1. periclase (magnesium oxide), hydrogen interstitial defect next to substitutional sodium on the magnesium site, charge -1, spin 1/2, about C3v symmetry, nucleus: Mg with 6 O at 2.05 to 2.11 Å, 3.55 Å from the atom with the most spin, mean of 3 alike: r²SCAN on HSE06 geometries (remark: this charge is never the stable one; the isotropic part lacks core polarization) isotropic hyperfine constant a(²⁵Mg) -0.59 MHz, anisotropic ²⁵Mg hyperfine coupling constant b (A∥ = a + 2b) -0.14 MHz